Computed values

With AM05, we obtain for W on the Fe site in L12 GaFe3 (Pm-3m, No. 221) (1 in 24) (remark: doubtful: it includes the strain energy of another functional's geometry) a substitution energy of 1.03 eV. Calculations on Ni on the Ta site in M-type gadolinium tantalate (C2/c, No. 15) (1 in 4) with GGA-PBEsol yield a substitution energy of 10.56 eV. With GGA-PBEsol, we obtain for Ta on the Os site in rhombohedral lithium niobium osmium oxide Li2NbOsO6 (R-3, No. 148) (1 in 4) (remark: not the ground state; doubtful) a substitution energy of -6.90 eV. Calculations on Si on the N site in orthorhombic GaInNSb (Pmn2_1, No. 31) (1 in 8) with r2SCAN-L (remark: doubtful: it includes the strain energy of another functional's geometry) yield a substitution energy of 0.15 eV. With SevenNet-l3i5 (machine-learned potential), we obtain for Cr on the Fe site in cubic iron aluminum germanide Fe2AlGe (Fm-3m, No. 225) (1 in 16) a substitution energy of 0.42 eV. Calculations on Pb substituting for Sn in a sheet of Sn2HfF8 (1 in 8) with PET-OMat-S (machine-learned potential) yield a substitution energy of -0.12 eV. Calculations on In on the Ir site in cubic intermetallic W6IrCo (Pm-3, No. 200) (1 in 4) with MACE-MPA-0 (machine-learned potential) yield a substitution energy of 2.05 eV. Calculations on Sn on the vanadium site in D022 Pt3V (I4/mmm, No. 139) (1 in 9) with r²SCAN yield a substitution energy of 1.13 eV. Calculations on Fe on the Ge site in orthorhombic Ga2GeO5 (Pnnm, No. 58) (1 in 4) with GGA-PBEsol yield a substitution energy of 2.71 eV. Calculations on Ir on the Zn site in stannite copper zinc germanium sulfide (I-42m, No. 121) (1 in 4) with GGA-PBEsol yield a substitution energy of 2.51 eV. With BLYP, we obtain for La on the Sr site in cubic intermetallic SrYIr4 (F-43m, No. 216) (1 in 4) (remark: doubtful: it includes the strain energy of another functional's geometry) a substitution energy of -0.91 eV. Calculations on Zn substituting for Pd in WPd12 (Im-3) (1 in 24) with r²SCAN yield a substitution energy of -1.08 eV. Calculations on Si substituting for Al in HfRhPtAl (I-4m2) (1 in 8) with OFR2 yield a substitution energy of 0.96 eV. Calculations on Rb on the K site in hexagonal CdKCO3F (P-6c2, No. 188) (1 in 6) with HSE06 (remark: doubtful: it includes the strain energy of another functional's geometry) yield a substitution energy of 0.06 eV. Calculations on Ni on the Cu site (8-fold site) in orthorhombic intermetallic Ca2MgCu3Sn4 (C222, No. 21) (1 in 9) with PET-OMat-S (machine-learned potential) yield a substitution energy of 0.00 eV. Calculations on In on the Ga site in a sheet of GaBNP (1 in 8) with r²SCAN yield a substitution energy of 0.87 eV. Calculations on Au on the Mo site in hexagonal zinc molybdenum oxide Zn2Mo3O8 (P6_3mc, No. 186) (1 in 6) with r²SCAN (remark: doubtful: the cells may differ in a second way, such as a distortion that only some of them made, so their differences needn't come from the stated change) yield a substitution energy of 6.68 eV. With r²SCAN, we obtain for Cu on the Ga site in tetragonal platinum gallium silicide Pt4GaSi (P4/mmm, No. 123) (1 in 4) a substitution energy of 1.80 eV. With GGA-PBEsol, we obtain for Se on the N site in trigonal Yb2CN2O2 (P-3m1, No. 164) (1 in 8) a substitution energy of 1.40 eV. With MACE-MPA-0 (machine-learned potential), we obtain for Cd on the Zn site in tetragonal ZnBeSi2P4 (I-4, No. 82) (1 in 5) a substitution energy of 0.84 eV. Calculations on Y on the Mg site in orthorhombic MgB4 (magnesium tetraboride) (Pnma, No. 62) (1 in 8) with HSE06 (remark: doubtful: it includes the strain energy of another functional's geometry) yield a substitution energy of -0.67 eV. Calculations on As on the S site (site 6 of 7) in trigonal ordered Mg0.125Zn0.875S0.875Se0.125 (P3m1, No. 156) (1 in 21) with GGA-PBEsol yield a substitution energy of 2.60 eV. With GGA-PBEsol, we obtain for Cd on the Ga site (next to 2 Ga and 1 Zn) in monoclinic intermetallic Y3Zn2Ga4 (C2/m, No. 12) (1 in 12) a substitution energy of 0.77 eV. With GGA-PBEsol, we obtain for Li on the Zn site in tetragonal intermetallic ScHfRhZn (P4mm, No. 99) (1 in 8) a substitution energy of 0.92 eV.